Computed values

Formula; Theory; Remark; Adatom adsorption energy, E_ads = E(slab+atom) − E(slab) − E(atom) [eV]
one Na atom adsorbed on Si(111) with each topmost Si atom capped by a single F; r2SCAN+rVV10; "this method missed its lab check on metal adatoms; may depend on the cell and k-mesh; an idealized termination"; -2.417
one Mo atom adsorbed on two Pd monolayers grown pseudomorphically on Cu(100); r2SCAN+rVV10; "this method missed its lab check on metal adatoms; a lower site may have been missed; the adatom is partly embedded, or the surface buckles under it; probably depends on the cell's size; functionals disagree on its spin; the added element's arrangement is assumed"; -5.884
single Sn adatom on one-layer MoSe₂; HSE06+D3(BJ)//r2SCAN+rVV10; the same calculation in r2SCAN+rVV10 missed its lab check on metal adatoms; -1.320
a single N adatom on bare TiC(100); r2SCAN+rVV10; not checked against measurements; -5.091
a single Mn adatom on bare WC(0001), ending in W; RPBE; "the same calculation in r2SCAN+rVV10 missed its lab check on metal adatoms; functionals disagree on its spin"; -2.555
a single Mo adatom on Pt(111) with a quarter monolayer of N; PBEsol; "the same calculation in r2SCAN+rVV10 missed its lab check on metal adatoms; the adatom is metastable, as it's lower once it enters or rearranges the surface; the added element's arrangement is assumed"; -5.859
Pd adatom on Ru(10-10); RPBE; "the same calculation in r2SCAN+rVV10 missed its lab check on metal adatoms; the program warned about an electronic state; the slab's magnetism may be an artefact"; -3.536
isolated Ni adatom on strained Ir(111) (in-plane ε_xx = ε_yy = −1.5%); r2SCAN+rVV10; this method missed its lab check on metal adatoms; -4.037
a single Au adatom on Al(111) under 1.5% of biaxial compression; RPBE; the same calculation in r2SCAN+rVV10 missed its lab check on metal adatoms; -2.844
Mn adatom on Rh(111); r2SCAN+rVV10; "this method missed its lab check on metal adatoms; the slab's magnetism may be an artefact"; -3.719
a single B adatom on Au(100); PBEsol; not checked against measurements; -6.087
one adsorbed H atom on the bare (100) surface of TaC; r2SCAN+rVV10; not checked against measurements; -2.475
individual nitrogen atom on a bare (0001)-oriented alpha-Al₂O₃ substrate; HSE06+D3(BJ)//r2SCAN+rVV10; not checked against measurements; -0.955